Crystal; Symmetry; System; Theory; Remark; Result
Ca4Ga6O13; I-43m; -; MACE-MPA-0 (machine-learned potential); -; softest optical mode frequency at q = 0 (negative if unstable) 57.88 cm⁻¹
Mg2HgZn3Te6; No. 156; -; r²SCAN; -; "softest optical mode frequency at q = 0 (negative if unstable) 19.14 cm⁻¹; average κ_L at 300 K 2.788 W m-1 K-1; basal-plane (⊥ c) lattice thermal conductivity at T = 300 K 3.495 W m-1 K-1; directionally averaged lattice thermal conductivity at 300 K without isotope scattering 2.869 W m-1 K-1"
TiFeNiAl; No. 216; biaxial ε_∥ = +4.5%, (001) plane; PET-OMat-S (machine-learned potential); -; softest optical mode frequency at q = 0 (negative if unstable) 176.3 cm⁻¹
ScY2N3; No. 71; -; GGA-PBEsol; -; softest optical mode frequency at q = 0 (negative if unstable) 41.47 cm⁻¹
Mg6PdIn2; P-62m; -; GGA-PBEsol; -; softest optical mode frequency at q = 0 (negative if unstable) 47.36 cm⁻¹
Ba4SSe3; No. 123; -; r²SCAN; -; softest optical mode frequency at q = 0 (negative if unstable) 40.31 cm⁻¹
Os3As2; P-3m1; +1.5% shear strain between [0001] and [11-20]; PET-OMat-S (machine-learned potential); -; softest optical mode frequency at q = 0 (negative if unstable) 74.90 cm⁻¹
Al3B2NP4; No. 160; -; PET-MAD-S 1.6 (machine-learned potential); -; softest optical mode frequency at q = 0 (negative if unstable) 92.18 cm⁻¹
Zn5STe4; R3m; +1.12% shear strain between [11-20] and [0001]; Stillinger-Weber (force field); -; softest optical mode frequency at q = 0 (negative if unstable) 36.71 cm⁻¹
PbGe2SSe2; No. 164; -; PET-MAD-S 1.6 (machine-learned potential); -; softest optical mode frequency at q = 0 (negative if unstable) -93.68 cm⁻¹
Sr2ZrTiO6; C2/m; -; MACE-MPA-0+D3(BJ) (machine-learned potential); -; softest optical mode frequency at q = 0 (negative if unstable) 69.26 cm⁻¹
LaNiO2; P4/mmm; -3% biaxial strain in the (100) plane; SevenNet-0 (machine-learned potential); -; softest optical mode frequency at q = 0 (negative if unstable) -102.8 cm⁻¹
Rb2CdO2; No. 139; -; PET-OMat-S (machine-learned potential); -; "softest optical mode frequency at q = 0 (negative if unstable) 60.34 cm⁻¹; average κ_L at 300 K 1.310 W m-1 K-1; basal-plane (⊥ c) lattice thermal conductivity at T = 300 K 1.011 W m-1 K-1; lattice thermal conductivity κ_L along c at 300 K 1.907 W m-1 K-1; directionally averaged lattice thermal conductivity at 300 K without isotope scattering 1.314 W m-1 K-1"
In7As2Sb5; R3m; -; r²SCAN; -; "softest optical mode frequency at q = 0 (negative if unstable) 21.40 cm⁻¹; average κ_L at 300 K 9.695 W m-1 K-1; basal-plane (⊥ c) lattice thermal conductivity at T = 300 K 10.05 W m-1 K-1; lattice thermal conductivity κ_L along c at 300 K 8.982 W m-1 K-1; directionally averaged lattice thermal conductivity at 300 K without isotope scattering 9.729 W m-1 K-1"
Ag10PtAu; No. 69; -; r²SCAN; -; softest optical mode frequency at q = 0 (negative if unstable) 42.93 cm⁻¹
Ga4BSb5; I-4; -; PET-MAD-S 1.6 (machine-learned potential); -; "softest optical mode frequency at q = 0 (negative if unstable) 78.21 cm⁻¹; average κ_L at 300 K 29.20 W m-1 K-1; basal-plane (⊥ c) lattice thermal conductivity at T = 300 K 29.86 W m-1 K-1; lattice thermal conductivity κ_L along c at 300 K 27.88 W m-1 K-1; directionally averaged lattice thermal conductivity at 300 K without isotope scattering 29.65 W m-1 K-1"
CaMo2O4; No. 141; uniaxial strain ∥ [100]: +2.4%; GGA-PBEsol; -; softest optical mode frequency at q = 0 (negative if unstable) -321.4 cm⁻¹
AuAg2In; No. 139; -; r²SCAN; -; softest optical mode frequency at q = 0 (negative if unstable) 70.83 cm⁻¹
Ti3SO5; No. 157; -; HSE06+D3; doubtful: two programs disagree under rVV10; softest optical mode frequency at q = 0 (negative if unstable) 27.98 cm⁻¹
Ba2CuZn; R3m; -; PET-OMat-S (machine-learned potential); -; softest optical mode frequency at q = 0 (negative if unstable) 40.31 cm⁻¹
ReNCl4; No. 79; P = 4 GPa; DFT-LDA; -; softest optical mode frequency at q = 0 (negative if unstable) 144.4 cm⁻¹
WCu2; No. 139; constrained to the TaCu2 lattice; HSEsol; -; softest optical mode frequency at q = 0 (negative if unstable) 136.1 cm⁻¹
KTlInTaSe4; I222; -; r²SCAN; -; "softest optical mode frequency at q = 0 (negative if unstable) 24.66 cm⁻¹; ε_∞ (isotropic average) 6.364; long-wavelength index of refraction (isotropic average) 2.523"
Sn2PbSi5; No. 35; -; GGA-PBEsol; "metallic, and in good metals electrons carry most of the heat; the lattice part leaves out scattering by electrons, so may be too high"; "softest optical mode frequency at q = 0 (negative if unstable) 31.54 cm⁻¹; average κ_L at 300 K 10.29 W m-1 K-1; directionally averaged lattice thermal conductivity at 300 K without isotope scattering 10.68 W m-1 K-1"
MgZnGe2As4; No. 82; -; MACE-MPA-0 (machine-learned potential); -; softest optical mode frequency at q = 0 (negative if unstable) 61.72 cm⁻¹
BaCuPF; No. 129; constrained to the BaMnPF lattice; r²SCAN; -; softest optical mode frequency at q = 0 (negative if unstable) 62.27 cm⁻¹
Na5BrI4; No. 139; -; r²SCAN; -; "softest optical mode frequency at q = 0 (negative if unstable) 27.81 cm⁻¹; ε_∞ (isotropic average) 3.072; long-wavelength index of refraction (isotropic average) 1.753; n_e − n_o -0.005"
V3S2; No. 139; P = 3 GPa; HSE06+D3(BJ); -; softest optical mode frequency at q = 0 (negative if unstable) 129.2 cm⁻¹
Ni3Si; Pm-3m; +4.5% shear strain between [110] and [001]; GGA-PBEsol; -; softest optical mode frequency at q = 0 (negative if unstable) 197.5 cm⁻¹
L12 ZrRh3; Pm-3m; -; DFT-LDA; -; softest optical mode frequency at q = 0 (negative if unstable) 161.8 cm⁻¹
W2Co3Al; No. 65; -3.6% (001) biaxial strain, out-of-plane dimension fixed; GGA-PBEsol; -; softest optical mode frequency at q = 0 (negative if unstable) 81.53 cm⁻¹
Hf2ZrWN4; No. 156; -; GGA-PBEsol; -; "softest optical mode frequency at q = 0 (negative if unstable) 66.00 cm⁻¹; ρ_ab (phonon-limited, 300 K) 88.56 μΩ cm; phonon-limited resistivity along the c axis at 300 K 67.67 μΩ cm; λ_e-ph 0.834; conduction-electron mean free path at 300 K 3.073 nm"